DFT results

* Ca$_{2}$Zn$_{3}$Al in Cm, no. 8: r2SCAN meta-GGA (remark: metallic, and in good metals electrons carry most of the heat) electronic thermal conductivity κ$_{e}$ at 300 K estimated using the Wiedemann-Franz law 33 W/m-K, ratio of bulk modulus to shear modulus 1.54, v$_{l}$ 4.91 km s⁻¹, shear sound velocity 2.89 km s⁻¹, Debye-averaged speed of sound 3.21 km s⁻¹, Debye temp. 345 K, minimum lattice thermal conductivity κ$_{min}$ 0.78 W/m-K
* MgZrAg in P4/nmm, no. 129: r2SCAN meta-GGA (remark: metallic, and in good metals electrons carry most of the heat) electronic thermal conductivity κ$_{e}$ at 300 K estimated using the Wiedemann-Franz law 71 W/m-K, ratio of bulk modulus to shear modulus 1.75, v$_{l}$ 4.63 km s⁻¹, shear sound velocity 2.64 km s⁻¹, Debye-averaged speed of sound 2.93 km s⁻¹, Debye temp. 319 K, minimum lattice thermal conductivity κ$_{min}$ 0.74 W/m-K
* Ni$_{2}$Ga$_{2}$Ge in P-3m1, no. 164: r2SCAN meta-GGA (remark: metallic, and in good metals electrons carry most of the heat) electronic thermal conductivity κ$_{e}$ at 300 K estimated using the Wiedemann-Franz law 54 W/m-K, ratio of bulk modulus to shear modulus 2.00, v$_{l}$ 5.25 km s⁻¹, shear sound velocity 2.88 km s⁻¹, Debye-averaged speed of sound 3.21 km s⁻¹, Debye temp. 399 K, minimum lattice thermal conductivity κ$_{min}$ 1.1 W/m-K
* Sc$_{3}$NiRu$_{2}$ in P4/mmm, no. 123: r2SCAN meta-GGA (remark: metallic, and in good metals electrons carry most of the heat) electronic thermal conductivity κ$_{e}$ at 300 K estimated using the Wiedemann-Franz law 110 W/m-K, ratio of bulk modulus to shear modulus 2.16, v$_{l}$ 5.73 km s⁻¹, shear sound velocity 3.07 km s⁻¹, Debye-averaged speed of sound 3.43 km s⁻¹, Debye temp. 404 K, minimum lattice thermal conductivity κ$_{min}$ 1.0 W/m-K
* Ba2GaSi in Amm2: r2SCAN meta-GGA (remark: metallic, and in good metals electrons carry most of the heat) electronic thermal conductivity at 300 K from the Wiedemann–Franz law (PBEsol) 4.4 W/m-K, ratio of bulk modulus to shear modulus 1.55, v$_{l}$ 3.40 km s⁻¹, shear sound velocity 2.00 km s⁻¹, Debye-averaged speed of sound 2.22 km s⁻¹, Debye temp. 204 K, minimum lattice thermal conductivity κ$_{min}$ 0.39 W/m-K
* LaNiRhZn in R3m, no. 160: r2SCAN meta-GGA (remark: metallic, and in good metals electrons carry most of the heat) electronic thermal conductivity κ$_{e}$ at 300 K estimated using the Wiedemann-Franz law 19 W/m-K, ratio of bulk modulus to shear modulus 2.41, v$_{l}$ 3.78 km s⁻¹, shear sound velocity 1.96 km s⁻¹, Debye-averaged speed of sound 2.19 km s⁻¹, Debye temp. 244 K, minimum lattice thermal conductivity κ$_{min}$ 0.60 W/m-K
* PtSi in I4/mcm: r2SCAN meta-GGA (remark: metallic, and in good metals electrons carry most of the heat) electronic thermal conductivity κ$_{e}$ at 300 K estimated using the Wiedemann-Franz law 37 W/m-K, ratio of bulk modulus to shear modulus 3.32, v$_{l}$ 4.50 km s⁻¹, shear sound velocity 2.09 km s⁻¹, Debye-averaged speed of sound 2.35 km s⁻¹, Debye temp. 259 K, minimum lattice thermal conductivity κ$_{min}$ 0.66 W/m-K
* La$_{2}$NiPt$_{3}$Si$_{4}$ in P-4m2, no. 115: r2SCAN meta-GGA (remark: metallic, and in good metals electrons carry most of the heat) electronic thermal conductivity κ$_{e}$ at 300 K estimated using the Wiedemann-Franz law 15 W/m-K, ratio of bulk modulus to shear modulus 2.48, v$_{l}$ 4.85 km s⁻¹, shear sound velocity 2.48 km s⁻¹, Debye-averaged speed of sound 2.78 km s⁻¹, Debye temp. 317 K, minimum lattice thermal conductivity κ$_{min}$ 0.80 W/m-K